Relaxed structures from a DFT study of Mn substituting for Si at the Σ3 (112)[1-10] symmetric tilt grain boundary in fluorite CoSi2

They can include metastable forms and reference structures, such as a clean host or a free molecule. Learned potentials proposed many of the starting structures, and made any amorphous part.

A slab (Co66MnSi131, net moment 3 μB), relaxed in r2SCAN with the first 27 atoms held:
198
Lattice="11.276 0 0 0 9.2068 0 0 0 36.63" pbc="T T F"
Si 0.942 2.056 15.955
Si 4.701 2.056 15.955
Si 8.459 2.056 15.955
Co 0.942 4.343 16.138
Co 4.701 4.343 16.138
Co 8.459 4.343 16.138
Si 0.942 6.712 16.061
Si 4.701 6.712 16.061
Si 8.459 6.712 16.061
Si 2.821 5.323 17.182
Si 6.58 5.323 17.182
Si 10.339 5.323 17.182
Co 2.821 7.716 17.198
Co 6.58 7.716 17.198
Co 10.339 7.716 17.198
Si 2.821 0.9 17.333
Si 6.58 0.9 17.333
Si 10.339 0.9 17.333
Si 0.942 2.677 18.299
Si 4.701 2.677 18.299
Si 8.459 2.677 18.299
Co 0.942 4.953 18.475
Co 4.701 4.953 18.475
Co 8.459 4.953 18.475
Si 0.942 7.269 18.515
Si 4.701 7.269 18.515
Si 8.459 7.269 18.515
Co 2.831 4.141 6.496
Co 6.59 4.141 6.496
Co 10.348 4.141 6.496
Si 2.828 6.376 6.549
Si 6.587 6.376 6.549
Si 10.345 6.376 6.549
Si 0.951 4.948 7.436
Si 4.709 4.948 7.436
Si 8.468 4.948 7.436
Co 0.949 7.262 7.412
Co 4.707 7.262 7.412
Co 8.466 7.262 7.412
Si 0.946 0.347 7.507
Si 4.704 0.347 7.507
Si 8.463 0.347 7.507
Co 2.826 1.195 8.455
Co 6.585 1.195 8.455
Co 10.343 1.195 8.455
Si 2.828 8.094 8.473
Si 6.587 8.095 8.473
Si 10.345 8.095 8.473
Si 2.823 3.445 8.588
Si 6.582 3.445 8.587
Si 10.34 3.445 8.588
Si 0.947 1.936 9.591
Si 4.705 1.936 9.591
Si 8.464 1.936 9.591
Co 0.946 4.243 9.637
Co 4.704 4.243 9.636
Co 8.463 4.243 9.636
Si 0.945 6.536 9.575
Si 4.704 6.536 9.575
Si 8.462 6.536 9.575
Si 2.824 0.433 10.635
Si 6.583 0.433 10.634
Si 10.341 0.433 10.634
Co 2.825 7.326 10.639
Co 6.584 7.326 10.638
Co 10.342 7.326 10.638
Si 2.826 5.024 10.681
Si 6.584 5.024 10.681
Si 10.343 5.024 10.681
Si 0.946 8.099 11.716
Si 4.704 8.099 11.716
Si 8.463 8.099 11.717
Co 0.945 1.18 11.766
Co 4.704 1.18 11.765
Co 8.462 1.18 11.765
Si 0.942 3.475 11.793
Si 4.7 3.475 11.793
Si 8.459 3.475 11.793
Si 2.821 6.552 12.813
Si 6.579 6.552 12.812
Si 10.338 6.552 12.812
Si 2.824 1.944 12.858
Si 6.582 1.944 12.858
Si 10.341 1.944 12.859
Co 2.822 4.245 12.864
Co 6.58 4.245 12.864
Co 10.339 4.245 12.864
Si 0.942 0.433 13.914
Si 4.7 0.433 13.914
Si 8.459 0.433 13.914
Si 0.943 5.035 13.927
Si 4.702 5.035 13.927
Si 8.46 5.035 13.927
Co 0.942 7.329 13.887
Co 4.701 7.329 13.887
Co 8.459 7.328 13.887
Si 2.822 8.108 14.909
Si 6.581 8.108 14.909
Si 10.34 8.107 14.909
Si 2.821 3.575 15.026
Si 6.58 3.574 15.026
Si 10.338 3.575 15.026
Co 2.822 1.181 15.096
Co 6.58 1.181 15.096
Co 10.339 1.181 15.097
Co 2.821 1.868 19.337
Co 6.579 1.869 19.338
Co 10.34 1.87 19.338
Si 2.82 8.741 19.428
Si 6.582 8.742 19.43
Si 10.338 8.742 19.431
Si 2.821 4.189 19.538
Si 6.58 4.192 19.542
Si 10.339 4.193 19.543
Si 0.943 1.149 20.535
Si 4.7 1.148 20.534
Si 8.46 1.148 20.528
Si 0.942 5.733 20.596
Si 4.702 5.733 20.594
Si 8.461 5.733 20.594
Co 0.94 8.07 20.582
Co 4.702 8.07 20.58
Co 8.46 8.069 20.587
Si 2.821 2.642 21.591
Si 6.576 2.644 21.594
Si 10.346 2.645 21.596
Co 2.821 4.953 21.673
Co 6.579 4.962 21.676
Co 10.341 4.963 21.678
Si 2.821 7.26 21.663
Si 6.579 7.268 21.675
Si 10.339 7.271 21.685
Co 0.95 1.901 22.705
Co 4.693 1.902 22.702
Co 8.461 1.902 22.685
Si 4.701 4.198 22.749
Si 8.46 4.197 22.743
Si 4.699 8.808 22.747
Si 0.941 4.195 22.753
Si 0.943 8.806 22.752
Si 8.466 8.809 22.757
Si 2.82 1.135 23.815
Si 6.583 1.146 23.797
Si 10.337 1.144 23.802
Si 2.825 5.729 23.833
Si 6.582 5.736 23.84
Si 10.353 5.737 23.844
Co 2.819 8.024 23.815
Co 6.574 8.046 23.836
Co 10.35 8.045 23.853
Si 0.957 2.651 24.902
Si 4.696 2.658 24.887
Si 8.463 2.669 24.869
Co 0.957 4.957 24.926
Co 4.699 4.957 24.924
Co 8.467 4.964 24.906
Si 4.706 7.258 24.919
Si 8.459 7.26 24.895
Si 0.941 7.269 24.95
Si 2.829 8.75 25.918
Co 2.825 1.832 26.043
Co 6.596 1.91 25.977
Co 10.329 1.91 25.976
Si 2.827 4.18 25.998
Si 6.591 4.217 26.002
Si 10.341 4.212 26.005
Si 6.571 8.798 25.991
Si 10.355 8.796 26.019
Si 4.782 1.181 27.045
Si 0.841 1.136 27.098
Si 8.462 1.148 27.054
Si 0.955 5.736 27.071
Si 8.486 5.733 27.06
Si 4.708 5.751 27.069
Co 8.436 8.034 27.063
Co 0.976 8.06 27.146
Co 4.67 8.082 27.117
Si 2.843 2.74 28.122
Si 6.593 2.69 28.145
Si 10.356 2.698 28.148
Si 10.343 7.247 28.13
Co 2.842 4.95 28.174
Co 6.596 4.985 28.176
Co 10.359 4.993 28.18
Si 2.783 7.116 28.194
Si 6.59 7.228 28.176
Mn 2.806 0.26 28.387
Si 0.943 4.133 29.133
Si 4.734 4.149 29.127
Si 8.476 4.155 29.129
Si 8.563 8.845 29.126
Co 8.494 1.877 29.247
Si 5.052 8.817 29.227
Co 4.68 1.849 29.296
Co 0.998 1.873 29.266
Si 10.402 1.096 30.067
Si 6.632 1.256 30.207
Si 2.801 1.801 30.479

A slab (Co66MnSi131, net moment 3.1 μB), relaxed in r2SCAN with the first 27 atoms held:
198
Lattice="11.276 0 0 0 9.2068 0 0 0 36.63" pbc="T T F"
Si 0.942 2.056 15.955
Si 4.701 2.056 15.955
Si 8.459 2.056 15.955
Co 0.942 4.343 16.138
Co 4.701 4.343 16.138
Co 8.459 4.343 16.138
Si 0.942 6.712 16.061
Si 4.701 6.712 16.061
Si 8.459 6.712 16.061
Si 2.821 5.323 17.182
Si 6.58 5.323 17.182
Si 10.339 5.323 17.182
Co 2.821 7.716 17.198
Co 6.58 7.716 17.198
Co 10.339 7.716 17.198
Si 2.821 0.9 17.333
Si 6.58 0.9 17.333
Si 10.339 0.9 17.333
Si 0.942 2.677 18.299
Si 4.701 2.677 18.299
Si 8.459 2.677 18.299
Co 0.942 4.953 18.475
Co 4.701 4.953 18.475
Co 8.459 4.953 18.475
Si 0.942 7.269 18.515
Si 4.701 7.269 18.515
Si 8.459 7.269 18.515
Co 2.831 4.142 6.496
Co 6.59 4.142 6.496
Co 10.348 4.142 6.496
Si 2.828 6.377 6.549
Si 6.587 6.377 6.549
Si 10.346 6.377 6.549
Si 0.951 4.949 7.436
Si 4.71 4.949 7.436
Si 8.468 4.949 7.436
Co 0.949 7.263 7.412
Co 4.708 7.263 7.412
Co 8.466 7.263 7.412
Si 0.946 0.348 7.507
Si 4.704 0.348 7.507
Si 8.463 0.348 7.507
Co 2.826 1.196 8.455
Co 6.585 1.196 8.455
Co 10.343 1.196 8.455
Si 2.828 8.095 8.473
Si 6.587 8.095 8.473
Si 10.346 8.095 8.473
Si 2.823 3.447 8.587
Si 6.582 3.447 8.587
Si 10.34 3.447 8.587
Si 0.947 1.937 9.591
Si 4.705 1.937 9.59
Si 8.464 1.937 9.591
Co 0.946 4.245 9.636
Co 4.704 4.244 9.636
Co 8.463 4.245 9.636
Si 0.945 6.537 9.575
Si 4.704 6.537 9.575
Si 8.462 6.537 9.575
Si 2.824 0.434 10.634
Si 6.583 0.434 10.634
Si 10.341 0.434 10.634
Co 2.825 7.327 10.638
Co 6.584 7.327 10.638
Co 10.342 7.327 10.638
Si 2.826 5.025 10.681
Si 6.584 5.025 10.681
Si 10.343 5.025 10.681
Si 0.946 8.1 11.716
Si 4.704 8.1 11.716
Si 8.463 8.1 11.716
Co 0.945 1.181 11.765
Co 4.704 1.181 11.765
Co 8.462 1.181 11.765
Si 0.942 3.476 11.793
Si 4.7 3.476 11.793
Si 8.459 3.476 11.793
Si 2.821 6.553 12.812
Si 6.579 6.552 12.812
Si 10.338 6.552 12.812
Si 2.824 1.945 12.858
Si 6.582 1.944 12.858
Si 10.341 1.945 12.858
Co 2.822 4.246 12.864
Co 6.581 4.246 12.864
Co 10.339 4.246 12.864
Si 0.942 0.434 13.914
Si 4.701 0.434 13.914
Si 8.459 0.434 13.914
Si 0.943 5.036 13.927
Si 4.702 5.036 13.927
Si 8.46 5.036 13.927
Co 0.942 7.329 13.887
Co 4.701 7.329 13.887
Co 8.459 7.329 13.887
Si 2.822 8.108 14.909
Si 6.581 8.108 14.909
Si 10.339 8.108 14.909
Si 2.821 3.575 15.026
Si 6.58 3.575 15.026
Si 10.338 3.575 15.026
Co 2.822 1.181 15.096
Co 6.58 1.181 15.096
Co 10.339 1.181 15.096
Co 2.821 1.869 19.336
Co 6.58 1.869 19.337
Co 10.338 1.869 19.337
Si 2.821 8.741 19.432
Si 6.581 8.741 19.43
Si 10.338 8.74 19.43
Si 2.821 4.193 19.542
Si 6.58 4.193 19.543
Si 10.338 4.193 19.543
Si 0.942 1.147 20.529
Si 4.7 1.147 20.529
Si 8.459 1.147 20.53
Si 0.942 5.731 20.595
Si 4.701 5.732 20.595
Si 8.459 5.733 20.594
Co 0.942 8.069 20.586
Co 4.701 8.069 20.585
Co 8.459 8.07 20.586
Si 2.822 2.641 21.592
Si 6.58 2.644 21.593
Si 10.34 2.644 21.593
Co 2.821 4.959 21.677
Co 6.58 4.964 21.677
Co 10.337 4.963 21.677
Si 2.821 7.266 21.678
Si 6.579 7.27 21.681
Si 10.338 7.27 21.681
Co 0.944 1.897 22.688
Co 4.699 1.898 22.689
Co 8.46 1.899 22.69
Si 0.94 4.191 22.745
Si 4.699 4.192 22.745
Si 8.457 4.192 22.748
Si 0.94 8.807 22.756
Si 4.703 8.807 22.756
Si 8.46 8.81 22.756
Si 2.821 1.14 23.81
Si 6.578 1.144 23.803
Si 10.338 1.143 23.803
Si 2.823 5.728 23.845
Si 6.584 5.737 23.84
Si 10.337 5.736 23.841
Co 2.821 8.038 23.84
Co 6.583 8.046 23.848
Co 10.335 8.044 23.848
Si 0.939 2.657 24.876
Si 4.705 2.658 24.876
Si 8.46 2.654 24.881
Co 0.937 4.953 24.911
Co 4.709 4.954 24.911
Co 8.46 4.951 24.914
Si 0.941 7.254 24.906
Si 4.701 7.254 24.907
Si 8.459 7.254 24.923
Co 2.822 1.891 25.981
Co 6.579 1.888 25.989
Co 10.339 1.888 25.988
Si 2.822 4.19 26.017
Si 6.582 4.194 26.009
Si 10.338 4.194 26.009
Si 2.821 8.788 26.001
Si 6.583 8.792 26.014
Si 10.334 8.792 26.014
Si 0.949 1.14 27.07
Si 4.692 1.14 27.071
Si 8.459 1.136 27.059
Si 0.94 5.72 27.059
Si 4.707 5.72 27.06
Si 8.461 5.711 27.063
Co 0.939 8.017 27.085
Co 4.7 8.017 27.086
Co 8.457 8.015 27.117
Si 10.332 2.667 28.149
Mn 2.823 2.686 28.224
Si 6.59 2.668 28.15
Co 2.823 5.002 28.176
Co 6.586 4.976 28.185
Co 10.337 4.976 28.185
Si 2.818 7.234 28.164
Si 6.572 7.217 28.188
Si 10.34 7.217 28.189
Si 0.921 4.125 29.117
Si 4.725 4.127 29.117
Si 8.461 4.136 29.139
Co 8.461 1.876 29.249
Si 0.881 8.806 29.154
Si 4.768 8.808 29.155
Si 8.462 8.861 29.16
Co 0.926 1.826 29.269
Co 4.721 1.828 29.27
Si 2.824 0.918 30.062
Si 6.599 1.115 30.172
Si 10.324 1.116 30.171
